{"compound": "L12 YAl3", "space_group": "Pm-3m", "method": "r2SCAN", "r2SCAN plasma frequency [eV]": 5.96, "r2SCAN resistivity of a square wire of width 8 nm at 300 K [μΩ-cm]": 29.5, "phonon-limited resistivity at 77 K from the Ziman formula (r2SCAN) [μΩ-cm]": 0.86, "temperature coefficient of the phonon-limited resistivity at 300 K [% per K]": 0.386, "Drude momentum relaxation time at T = 300 K calculated with r²SCAN [fs]": 16.8, "maximum-to-minimum directional resistivity ratio from the r²SCAN functional": 1}
{"compound": "Re3N", "space_group": "P-6m2", "method": "r2SCAN", "r2SCAN plasma frequency [eV]": 6.25, "r2SCAN resistivity of a square wire of width 8 nm at 300 K [μΩ-cm]": 14.7, "phonon-limited resistivity at 77 K from the Ziman formula (r2SCAN) [μΩ-cm]": 1.65, "temperature coefficient of the phonon-limited resistivity at 300 K in r2SCAN [% per K]": 0.40, "Drude momentum relaxation time at T = 300 K calculated with r²SCAN [fs]": 8.7, "maximum-to-minimum directional resistivity ratio from the r²SCAN functional": 1.55}